## Ru(0001), with a quarter layer of O in hcp hollows (2×2), surface Ru atom (bonded to 9 Ru, and to C of the adsorbate; 1.2 Å below the adsorbate-free surface's top heavy atom) beside intact adsorbed HCHO, coverage 0.99 per nm²
PBEsol ΔSCF on r²SCAN+rVV10 geometries results
Ru 3d5/2 binding energy (referenced to the Fermi level, calibrated to one measured line): 279.53 eV
Ru 3d5/2 BE shift from the substrate signal: -0.47 eV